Formula; Symmetry; Theory; Result
orthorhombic AlCo2Zr2; Cmmm, orthorhombic; r2SCAN meta-GGA; largest on-site spin moment (sphere-integrated) 0.95 μB
TiMn3Ir2Al2; P-4m2; r2SCAN meta-GGA; largest on-site spin moment (sphere-integrated) 3.65 μB
monoclinic PuRb3Sb2Te6; C2/m, monoclinic; r2SCAN+rVV10; largest on-site spin moment (sphere-integrated) 4.98 μB
orthorhombic IrFe; Pnma, orthorhombic; r2SCAN meta-GGA; "largest on-site spin moment (sphere-integrated) 3.02 μB; altermagnetic stabilisation energy, min E_other − min EAM -143 meV per magnetic atom"